First-principles data

compound & theory & remark & result \\
\hline
W0.65Al0.06Si0.29 glass & DFT (r2SCAN) & a learned potential made the glass & density 14.15 g/cm³; mean coordination 12.2; mean bond length 2.785 Å; formation energy 0.140 eV/atom \\
amorphous In0.17As0.22Se0.24S0.37 & r²SCAN with HSE06's shift & a learned potential made the glass & refractive index at 1550 nm 2.639 \\